First-principles data

BaAg2CuF8 (I-4), neutral Ag vacancy (4-fold site), 24-atom cell, from the pure elements / DFT-LDA (remark: doubtful: it includes the strain energy of another functional's geometry) / energy of formation 4.17 eV
cobalt palladium zirconium silicide (CoPd3Zr2Si4) (C222) / r2SCAN meta-GGA / average bond length from Pd to its 4 closest atoms 2.402 angstrom
niobium vanadium silicide (NbVSi) (Pnma), (001) surface plane, 7.9-Å-thick slab / DFT (PBEsol) / specific surface energy 3.02 J/m²
dinickel germanide (P-62m), neutral point defect Vac_Ni (12-fold site), 27-atom supercell, Ge-rich conditions / r2SCAN meta-GGA / energy of formation 0.19 eV
intermetallic Zr3Fe (P4/mmm), point defect Zn_Fe, 1 out of 8 / PBEsol+DMFT / maximum long-time d-shell magnetic moment in the paramagnetic phase 0.620 Bohr magnetons / largest instantaneous d-shell moment m_inst 1.794 Bohr magnetons
intermetallic Mg5Rh4In (P4/mmm) / r2SCAN meta-GGA / enthalpy of formation -0.43 eV atom⁻¹
intermetallic Pt2SnBi (P-6m2), (11-20) surface plane, 4.2-Å-thick slab / optB86b-vdW (remark: doubtful: it includes the strain energy of another functional's geometry) / specific surface energy 0.76 J/m²
intermetallic MnNi5 (Fmmm) / r²SCAN+rVV10 (remark: doubtful) / average DOS within approximately ±0.4 eV of the Fermi level 1.018 states/eV per atom / degree of spin polarisation around E_F -66.13 % / highest spin magnetic moment among all atomic sites 3.654 Bohr magnetons
In8P7N (P3m1) / HSE06 hybrid DFT (remark: doubtful: it includes the strain energy of another functional's geometry) / enthalpy of formation -0.23 eV atom⁻¹
copper bismuth sulfide (CuBiS2) (Fdd2), (100) surface plane, 7.6-Å-thick slab / HSE06 hybrid DFT / calculated lowest direct band-gap energy E_dir 1.960 eV [measured: bulk CuBiS2 (Pnma): band gap 1.65 eV (approximate value)]
lanthanum aluminum germanide (LaAl3Ge2) (P6_3/mmc), neutral point defect Vac_Ge, 48-atom cell, chemical potentials of the pure elements / N12 (remark: doubtful: it includes the strain energy of another functional's geometry) / energy of formation 1.62 eV
Cd4Zn4SeO7 (Cm), middle one of the dopant pairs / r²SCAN+D3(BJ)-ATM (remark: doubtful: it includes the strain energy of another functional's geometry) / pairwise interaction energy ΔE_int (positive = repulsive) -0.946 eV
tungsten ruthenium silicide (WRu2Si) (P4/mmm), (110) surface plane, 8.1-Å-thick slab / HSEsol+SOC / calculated band-gap energy 0.00 eV
intermetallic BaRh4Sn6 (I-42m) / PET-OMAD-S (machine-learned potential) / elastic stiffness coefficient c44 64.78 GPa / isotropic Poisson ratio (VRH) 0.267 / longitudinal wave velocity of the polycrystalline aggregate 4.584 km/s / transverse sound velocity v_t of the polycrystalline aggregate 2.585 km/s / elastic-constant Debye temperature T_D 308.2 K
intermetallic Ti4In (Immm), (010) surface plane, 7.8-Å-thick slab / DFT (PBEsol) / average DOS within approximately ±0.2 eV of the Fermi level 1.814 states/eV per atom
TaW3Se6Te2 (P3m1) / r²SCAN+D3(BJ) / average DOS within approximately ±0.4 eV of the Fermi level 0.217 states/eV per atom
radium strontium cadmium arsenide (Ra2SrCd6As6) (P-31m) / PET-MAD-S 1.6 (machine-learned potential) / V/N 28.1 Å3/atom
Ta10Nb, (001) film, about 7 Å thick ({510} on the underlying cubic axes), with W for the outermost Ta / HSE06 hybrid DFT / average DOS within approximately ±0.2 eV of the Fermi level 0.714 states/eV per atom
HfSnGe2O8 (Imm2), (010) surface plane, 9.9-Å-thick slab / SG4 / electron affinity χ 5.14 eV
Al6N4PSb (Cm), neutral point defect Vac_Al (site 1 of 6), calculated in a cell of 24 atoms / DFT (PBEsol) (remark: doubtful: it relaxed to a cell whose proportions differ from the given one's by over 8%) / average DOS within approximately ±0.4 eV of the Fermi level 0.080 states/eV per atom
indium zirconium fluoride (In2ZrF6) (C2/m), point defect O_F (site 1 of 2), 1 out of 18 / DFT (PBEsol) / total spin magnetic moment of the cell 1 Bohr magnetons / highest spin magnetic moment among all atomic sites 0.127 Bohr magnetons
Ga6AlAsSb6 (Imm2), neutral point defect Al_Sb (site 3 of 3), calculated in a cell of 28 atoms / r2SCAN meta-GGA / mean outward relaxation of the nearest neighbours around the defect -0.106 angstrom / largest host-atom relaxation distance 0.151 angstrom
intermetallic BaAuGa2, (11-20)-cut slab, ~9 Å thick, indexed on the ordered crystal's axes, outermost Ga replaced by In / DFT (PBEsol) / average nearest-neighbor distance 2.797 angstrom / thickness d from the bottommost to the topmost atom 7.236 angstrom / nearest-neighbour separation between a substitutional atom and the host film 2.662 angstrom
lithium platinate (C2/m) / SevenNet-0+D3(BJ) (machine-learned potential) / VRH shear modulus G 42.19 GPa / VRH-averaged elastic modulus E 109.9 GPa / isotropic Poisson ratio (VRH) 0.302 / longitudinal wave velocity of the polycrystalline aggregate 4.389 km/s / transverse sound velocity v_t of the polycrystalline aggregate 2.337 km/s / elastic-constant Debye temperature T_D 370.9 K
intermetallic V4MoAl (P4/mmm), point defect Zn_Al, 1 out of 4 / r2SCAN meta-GGA / average DOS within approximately ±0.4 eV of the Fermi level 0.914 states/eV per atom
Np4As3P (Im-3m) / LDA+SOC (remark: doubtful: it includes the strain energy of another functional's geometry) / ΔE_mix vs. Pm-3m NpAs and Pm-3m NpP 13.06 meV per atom
barium strontium tin oxide (Ba4SrSn3O12) (Im-3m), neutral point defect Vac_Sn, calculated in a cell of 40 atoms / DFT (PBEsol) / average DOS within approximately ±0.4 eV of the Fermi level 0.943 states/eV per atom
HfV3C4 (R-3m), (11-20) surface, 7.5 Å film / HSE06 hybrid DFT (remark: doubtful: it includes the strain energy of another functional's geometry) / specific surface energy 3.06 J/m²
intermetallic Ca2Pt4ZnSn3 (P-4m2), neutral point defect Vac_Ca, 30-atom cell, chemical potentials of the pure elements / DFT (PBEsol) / energy of formation 3.14 eV
chalcopyrite cadmium germanium arsenide / HSEsol / calculated largest spacing between adjacent energy levels near the Fermi level 0.356 eV / calculated E_LUMO − E_HOMO 0.356 eV [measured: band gap 0.53 eV (0 K)]
potassium thallium indium oxide (K2TlInO4) (P2/m), point defect Sn_In, 1 out of 4 / r2SCAN meta-GGA / substitution energy E_sub 0.36 eV
intermetallic Mg2TiAu3 (P4/mmm) / MACE-MPA-0 (machine-learned potential) / min. optical phonon freq. at Γ (imag. as negative) 53.07 cm-1